Task: estimate the HSE result for N$_\text{i}$–N$_\text{i}$ in m-HfO$_2$ (remark: the host may rearrange around N_i–N_i(-4); N_i–N_i(-4) may not be converged).
Answer: metastable transition level ε(−3/−4) measured from the VBM 3.77 eV and metastable transition level ε(−3/−4) measured down from the CBM 1.92 eV

Q: What does HSE give for Cl$_\text{O}$–Ta$_\text{Zr}$ in monoclinic ZrO$_2$?
A: The metastable transition level ε(+4/+3) measured from the VBM is 0.67 eV, the metastable transition level ε(+4/+3) measured down from the CBM is 4.53 eV, the metastable transition level ε(+3/+2) measured from the VBM is 0.13 eV, the metastable transition level ε(+3/+2) measured down from the CBM is 5.08 eV, the metastable transition level ε(0/−1) measured from the VBM is 5.05 eV and the metastable transition level ε(0/−1) measured down from the CBM is 0.16 eV.